| Crystal | Space group | System | Method | Density of states within about 0.4 eV of the Fermi level [states/eV per atom] |
|---|---|---|---|---|
| trigonal SrAlSi2 | P-3m1, no. 164 | Sn_{Al}, 25% Sn | DFT (PBEsol) | 0.310 |